Simulation summary

Task: estimate the r2SCAN result for an O atom (bonded to 1 Ga and 2 Zn; to 1 Ga and 3 Zn without the defect; 3.34 Å from the defect) at an O vacancy (charge +2; the missing O was bonded to 1 In, 2 Ga and 1 Zn; nearest metals Ga at 2.1 Å, Ga at 2.3 Å, In at 2.7 Å, Ga at 3.0 Å and Zn at 3.0 Å) in a-In–Ga–Zn–O with cation ratio In:Ga:Zn = 2:1:1 (remark: not checked against measurements; a learned potential made the glass; includes a lasting rearrangement of the glass; without the cell's charged background, about 0.2 eV higher per unit of positive charge; with the core hole its sign may differ).
Answer: initial-state ΔBE(O 1s) vs. the O mean in the defect-free film -0.19 eV and initial-state chemical shift of the O 1s XPS binding energy from the same atom's defect-free value -0.07 eV

Q: What does r2SCAN give for an O atom (bonded to 4 In; 2.70 Å from the defect) at an O vacancy (charge 0; the missing O was bonded to 4 In; nearest metals In at 1.8 Å, In at 2.1 Å, In at 2.2 Å, In at 2.8 Å and In at 3.5 Å) in a-In–Ga–Zn–O with cation ratio In:Ga:Zn = 4:1:1 (remark: not checked against measurements; a learned potential made the glass; includes a lasting rearrangement of the glass; with the core hole its sign may differ)?
A: The initial-state ΔBE(O 1s) vs. the O mean in the defect-free film is 0.14 eV and the initial-state chemical shift of the O 1s XPS binding energy from the same atom's defect-free value is 0.21 eV.

Task: estimate the r2SCAN result for an O atom (bonded to 1 Ga and 2 Zn; 3.18 Å from the defect) at an O vacancy holding one H (charge +1; as H on metal; the missing O was bonded to 2 Ga and 1 Zn; nearest metals Ga at 1.8 Å, Zn at 2.1 Å, Ga at 2.7 Å, Ga at 3.6 Å and Ga at 3.6 Å) in Ga-Zn-O in the amorphous phase (Ga:Zn at. ratio 2:1) (remark: not checked against measurements; a learned potential made the glass; without the cell's charged background, about 0.2 eV higher per unit of positive charge; with the core hole its sign may differ).
Answer: initial-state ΔBE(O 1s) vs. the O mean in the defect-free film -0.46 eV and initial-state chemical shift of the O 1s XPS binding energy from the same atom's defect-free value 0.32 eV

Q: What does r2SCAN give for an O atom (bonded to 1 In, 2 Ga and 1 Zn; 2.73 Å from the defect) at an O vacancy (charge +2; the missing O was bonded to 1 Ga and 3 Zn; nearest metals Zn at 1.7 Å, Ga at 2.3 Å, Ga at 2.6 Å, Zn at 2.8 Å and Zn at 2.8 Å) in a-In–Ga–Zn–O with cation ratio In:Ga:Zn = 1:3:6 (remark: not checked against measurements; a learned potential made the glass; includes a lasting rearrangement of the glass; without the cell's charged background, about 0.2 eV higher per unit of positive charge; with the core hole its sign may differ)?
A: The initial-state ΔBE(O 1s) vs. the O mean in the defect-free film is -0.33 eV and the initial-state chemical shift of the O 1s XPS binding energy from the same atom's defect-free value is -0.31 eV.

Task: estimate the r2SCAN result for an O atom (bonded to 2 In, 1 Ga and 1 Zn; 2.93 Å from the defect) at an O vacancy (charge +2; the missing O was bonded to 2 In and 2 Zn; nearest metals Zn at 2.3 Å, In at 2.3 Å, In at 2.3 Å, Zn at 2.8 Å and Zn at 3.2 Å) in a-In–Ga–Zn–O with cation ratio In:Ga:Zn = 1:1:2 (remark: not checked against measurements; a learned potential made the glass; without the cell's charged background, about 0.2 eV higher per unit of positive charge; with the core hole its sign may differ).
Answer: initial-state ΔBE(O 1s) vs. the O mean in the defect-free film 0.51 eV and initial-state chemical shift of the O 1s XPS binding energy from the same atom's defect-free value 0.53 eV

Q: What does r2SCAN give for an O atom (bonded to 3 Ga; 3.36 Å from the defect) at an O vacancy (charge 0; the missing O was bonded to 3 Ga; nearest metals Ga at 1.5 Å, Ga at 1.6 Å, Ga at 2.3 Å, In at 3.5 Å and Ga at 3.7 Å) in In-Ga-O in the amorphous phase (In:Ga at. ratio 1:5) (remark: not checked against measurements; a learned potential made the glass; with the core hole its sign may differ)?
A: The initial-state ΔBE(O 1s) vs. the O mean in the defect-free film is 0.94 eV and the initial-state chemical shift of the O 1s XPS binding energy from the same atom's defect-free value is 0.00 eV.

Task: estimate the r2SCAN result for an O atom (bonded to 3 In and 1 Zn; 3.50 Å from the defect) at an O vacancy with one H 2.0 Å away (charge -1; as H on metal; the missing O was bonded to 1 In, 1 Ga and 1 Zn; the metals nearest to the vacant site are Zn at 1.6 Å, Ga at 1.7 Å, In at 2.3 Å, Zn at 3.4 Å and In at 3.4 Å) in amorphous In-Ga-Zn oxide (In:Ga:Zn = 5:1:6) (remark: not checked against measurements; a learned potential made the glass; it may ionize in a larger cell; metals trap two of the electrons, and in HSE06 such forms are almost never as stable as charge +1; without the cell's charged background, about 0.2 eV higher per unit of positive charge; with the core hole its sign may differ).
Answer: initial-state ΔBE(O 1s) vs. the O mean in the defect-free film -0.17 eV and initial-state chemical shift of the O 1s XPS binding energy from the same atom's defect-free value -0.05 eV

Task: estimate the r2SCAN result for an O atom (bonded to 4 In; 3.08 Å from the defect) at an O vacancy holding one H (charge +1; as H on metal; the missing O was bonded to 4 In; nearest metals In at 1.9 Å, In at 2.2 Å, In at 2.2 Å, In at 2.7 Å and In at 3.4 Å) in amorphous form of In₂O₃ (remark: not checked against measurements; a learned potential made the glass; without the cell's charged background, about 0.2 eV higher per unit of positive charge; with the core hole its sign may differ).
Answer: initial-state ΔBE(O 1s) vs. the O mean in the defect-free film 0.42 eV and initial-state chemical shift of the O 1s XPS binding energy from the same atom's defect-free value 0.13 eV

Task: estimate the r2SCAN result for an O atom (neighbours Ga at 1.88 Å (which has 4 O), In at 2.06 Å (4 O), In at 2.08 Å (5 O); 2.71 Å from the defect) at an O vacancy holding one H (charge +1; as H on metal; the missing O was bonded to 4 In; nearest metals In at 2.2 Å, In at 2.2 Å, In at 2.5 Å, In at 2.6 Å and Ga at 3.6 Å) in amorphous In-Ga oxide (In:Ga = 2:1) (remark: not checked against measurements; a learned potential made the glass; without the cell's charged background, about 0.2 eV higher per unit of positive charge; with the core hole its sign may differ).
Answer: initial-state ΔBE(O 1s) vs. the O mean in the defect-free film 0.14 eV and initial-state chemical shift of the O 1s XPS binding energy from the same atom's defect-free value 0.45 eV

Task: estimate the r2SCAN result for an O atom (bonded to 4 In; 3.63 Å from the defect) at an O vacancy (charge 0; the missing O was bonded to 4 In; nearest metals In at 1.4 Å, In at 2.0 Å, In at 2.4 Å, In at 2.8 Å and Zn at 3.7 Å) in In-Zn-O in the amorphous phase (In:Zn at. ratio 2:1) (remark: not checked against measurements; a learned potential made the glass; with the core hole its sign may differ).
Answer: initial-state ΔBE(O 1s) vs. the O mean in the defect-free film 0.37 eV and initial-state chemical shift of the O 1s XPS binding energy from the same atom's defect-free value -0.05 eV

Task: estimate the r2SCAN result for an O atom (bonded to 2 In and 1 Ga; 2.52 Å from the defect) at an O vacancy holding two H (charge +2; as one H on metal and a hydroxyl; the missing O was bonded to 3 In and 1 Ga; nearest metals In at 2.0 Å, In at 2.2 Å, Ga at 2.4 Å, In at 2.8 Å and In at 3.8 Å) in In-Ga-O in the amorphous phase (In:Ga at. ratio 1:1) (remark: not checked against measurements; a learned potential made the glass; without the cell's charged background, about 0.2 eV higher per unit of positive charge; with the core hole its sign may differ).
Answer: initial-state ΔBE(O 1s) vs. the O mean in the defect-free film -0.05 eV and initial-state chemical shift of the O 1s XPS binding energy from the same atom's defect-free value 0.11 eV

Task: estimate the r2SCAN result for an O atom (bonded to 1 Ga and 3 Zn; 3.93 Å from the defect) at interstitial H (charge -1; as a hydroxyl; nearest metals Zn at 2.6 Å, Ga at 2.6 Å, Zn at 2.7 Å, Zn at 2.8 Å and Ga at 2.9 Å) in Ga-Zn-O in the amorphous phase (Ga:Zn at. ratio 1:1) (remark: not checked against measurements; a learned potential made the glass; metals trap two of the electrons; without the cell's charged background, about 0.2 eV higher per unit of positive charge; with the core hole its sign may differ).
Answer: initial-state ΔBE(O 1s) vs. the O mean in the defect-free film 0.28 eV and initial-state chemical shift of the O 1s XPS binding energy from the same atom's defect-free value -0.03 eV

Task: estimate the r2SCAN result for an O atom (bonded to 2 Ga and 1 Zn; 3.18 Å from the defect) at interstitial H (charge -1; as H on metal; nearest metals Zn at 1.6 Å, Zn at 1.8 Å, Zn at 3.1 Å, Zn at 3.2 Å and Ga at 3.3 Å) in amorphous Ga-Zn oxide (Ga:Zn = 1:5) (remark: not checked against measurements; a learned potential made the glass; usually not the lowest form at this charge; without the cell's charged background, about 0.2 eV higher per unit of positive charge; with the core hole its sign may differ).
Answer: initial-state ΔBE(O 1s) vs. the O mean in the defect-free film 0.00 eV and initial-state chemical shift of the O 1s XPS binding energy from the same atom's defect-free value -0.02 eV

Q: What does r2SCAN give for an O atom (bonded to 2 Ga and 1 Zn; to 3 Ga without the defect; 3.90 Å from the defect) at interstitial H (charge +1; as a hydroxyl; nearest metals Zn at 2.5 Å, Ga at 2.6 Å, In at 2.6 Å, Ga at 2.8 Å and Ga at 2.8 Å) in a-In–Ga–Zn–O with cation ratio In:Ga:Zn = 1:4:1 (remark: not checked against measurements; a learned potential made the glass; includes a lasting rearrangement of the glass; without the cell's charged background, about 0.2 eV higher per unit of positive charge; with the core hole its sign may differ)?
A: The initial-state ΔBE(O 1s) vs. the O mean in the defect-free film is 0.89 eV and the initial-state chemical shift of the O 1s XPS binding energy from the same atom's defect-free value is 0.55 eV.

Task: estimate the r2SCAN result for an O atom (bonded to 1 In and 2 Zn; 2.59 Å from the defect) at interstitial H (charge -1; as H on metal; nearest metals Zn at 1.7 Å, In at 1.9 Å, Zn at 2.2 Å, In at 2.5 Å and Zn at 2.9 Å) in In-Zn-O in the amorphous phase (In:Zn at. ratio 1:3) (remark: not checked against measurements; a learned potential made the glass; usually not the lowest form at this charge; without the cell's charged background, about 0.2 eV higher per unit of positive charge; with the core hole its sign may differ).
Answer: initial-state ΔBE(O 1s) vs. the O mean in the defect-free film -0.37 eV and initial-state chemical shift of the O 1s XPS binding energy from the same atom's defect-free value -0.04 eV

Q: What does r2SCAN give for an O atom (bonded to 2 In and 1 Ga; to 3 In and 1 Ga without the defect; 2.24 Å from the defect) at an O vacancy (charge +2; the missing O was bonded to 2 In and 1 Ga; nearest metals Ga at 2.2 Å, In at 2.5 Å, Ga at 2.5 Å, In at 2.9 Å and In at 3.5 Å) in In-Ga-O in the amorphous phase (In:Ga at. ratio 1:2) (remark: not checked against measurements; a learned potential made the glass; without the cell's charged background, about 0.2 eV higher per unit of positive charge; with the core hole its sign may differ)?
A: The initial-state ΔBE(O 1s) vs. the O mean in the defect-free film is -0.30 eV and the initial-state chemical shift of the O 1s XPS binding energy from the same atom's defect-free value is 0.01 eV.